DFT results

| Compound | Method | Remark | Enthalpy change of the reaction at 298 K [kJ mol⁻¹] | Reaction entropy at 298 K and 1 bar [J/(mol K)] |
|---|---|---|---|---|
| gas-phase reaction AlCl2(NEtMe) → AlHCl2 + MeN=CHMe | PBE0-D3(BJ) | not checked against measurements | 169.9 | 166 |